hexagonal La2O3 (P-3m1), Ge on La's site next to N on O's site, charge 0, at a 4-fold site of O, C1 but nearly Cs symmetry by HSE06 at r2SCAN's lattice -> N-Ge bond distance at the defect site 1.790 angstrom